Calculated properties

A (100) slab of orthorhombic ordered PtGe$_{0.5}$Si$_{0.5}$ in Pmma (t$_{film}$ = 7.5 Å) was studied in GGA-PBE, where its WF equals 4.92 eV.
A (11$\bar{2}$0) slab of hexagonal WCo in P$\bar{6}$m2 (t$_{film}$ = 8.1 Å) was studied in r2SCAN meta-GGA (remark: doubtful), where its WF equals 4.21 eV.
The (10-10) surface of CdAl in R-3m (6.0 Å film) was studied in PBE+D3, where its WF equals 4.11 eV.
Experiment gives the (110) surface of Fe (Im-3m) a work function of 5.05 eV (bcc, single crystal, (110) face). Within DFT-LDA, a (110) slab of α-Fe (t$_{film}$ = 22.0 Å) is found to have a WF of 5.12 eV.
Within GGA-PBE, a (010) slab of orthorhombic In$_2$AlP$_2$Sb in Imm2 (t$_{film}$ = 6.3 Å) is found to have a WF of 4.55 eV.
Within GGA-PBEsol, a (10$\bar{1}$0) slab of niccolite (NiAs) (t$_{film}$ = 9.4 Å) is found to have a WF of 4.91 eV.
A (001) slab of β-MoB in Cmcm (t$_{film}$ = 10.7 Å) was studied in GGA-PBEsol, where its WF equals 4.39 eV.
Within vdW-DF-C09, a (11$\bar{2}$0) slab of hexagonal CaMgSi in P$\bar{6}$m2 (t$_{film}$ = 6.9 Å) is found to have a WF of 3.22 eV.
Within GGA-PBEsol, a (110) slab of orthorhombic Fe$_2$PtPd in Pmmm (t$_{film}$ = 8.7 Å) is found to have a WF of 5.02 eV.
The (001) surface of TaW2 in Fmmm (20.2 Å film) was studied in GGA-PBEsol, where its WF equals 4.92 eV.
A (010) slab of orthorhombic Zr$_2$NiZnGe$_2$ in Immm (t$_{film}$ = 5.7 Å) was studied in GGA-PBEsol, where its WF equals 4.20 eV.
A (110) slab of tetragonal NbP in I4$_1$md (t$_{film}$ = 3.5 Å) was studied in rSCAN, where its WF equals 4.39 eV.